DFT results

compound & symmetry & theory & heat of formation [eV per atom] \\
\hline
BaLaSi2 & Cmcm, orthorhombic & DFT (r2SCAN) & -0.69 \\